Computed values

Nb on Zr's site next to interstitial H in monoclinic ZrO2 [P21/c] (charge +1, spin 1/2, about C1 symmetry, nucleus: Zr with 7 O at 2.05 to 2.26 Å, 3.54 Å from the atom with the most spin) was studied in r²SCAN on HSE06 geometries (remark: hardly checked against measurements for such a metal; the isotropic part lacks core polarization; in a test radical the isotropic part was over 25% off the all-electron value), where its axial ⁹¹Zr hyperfine coupling b (A∥ = a + 2b) equals -0.40 MHz.
The Si–Al complex (Si_Hf–Al_Zr) in HfZrO4 (HZO) [No. 7] (polar orthorhombic phase, Hf and Zr in alternate (001) planes, charge 0, spin 1/2, about C1 symmetry, nucleus: Zr with 7 O at 2.03 to 2.33 Å, 3.58 Å from the atom with the most spin) was studied in hybrid DFT (HSE06) (remark: a lower, rearranged state exists; the isotropic part lacks core polarization), where its axial ⁹¹Zr hyperfine coupling b (A∥ = a + 2b) equals -0.23 MHz.